When a (100) TiO2/ZrO2 SL (anatase) (3 and 1 cation planes in turn, stress-free, space group P21/m) is calculated with PBEsol (remark: not checked against measurements), the lowest Γ-point optical phonon frequency (48-atom cell, no LO-TO splitting) is 36 cm⁻¹ and the highest long-wavelength optical phonon frequency (48-atom cell, no longitudinal-transverse splitting) is 829 cm⁻¹. When perovskite SrTiO3:Ba,Zr (6 Ba_Sr + 6 Zr_Ti per 8 f.u.) (one quasi-random cell, stress-free, space group Cm) is calculated with PBEsol (remark: not checked against measurements), the lowest Γ-point optical phonon frequency (40-atom cell, no LO-TO splitting) is 54 cm⁻¹ and the highest long-wavelength optical phonon frequency (40-atom cell, no longitudinal-transverse splitting) is 796 cm⁻¹. We ran PBEsol on SrZrO3 (perovskite, 8 f.u.) with 1 In-for-Zr and 1 Nb-for-Zr substitutions (lowest arrangement found, stress-free, space group P-1) (remark: not checked against measurements) and found that its lowest Γ-point optical phonon frequency (40-atom cell, no LO-TO splitting) is 67 cm⁻¹ and its highest long-wavelength optical phonon frequency (40-atom cell, no longitudinal-transverse splitting) is 777 cm⁻¹. When rutile TiO2 with 1 Gd for Ti and 1 interstitial H in 16 formula units (lowest arrangement found, stress-free, space group P1) is calculated with PBEsol (remark: not checked against measurements; the rutile cell can't hold a distortion that may lower it), the lowest Γ-point optical phonon frequency (49-atom cell, no LO-TO splitting) is 48 cm⁻¹ and the highest long-wavelength optical phonon frequency (49-atom cell, no longitudinal-transverse splitting) is 3157 cm⁻¹. When anatase TiO2 with 1 Y for Ti and 1 V for Ti in 16 formula units (lowest arrangement found, stress-free, space group P1) is calculated with PBEsol (remark: not checked against measurements), the lowest Γ-point optical phonon frequency (48-atom cell, no LO-TO splitting) is 61 cm⁻¹ and the highest long-wavelength optical phonon frequency (48-atom cell, no longitudinal-transverse splitting) is 959 cm⁻¹.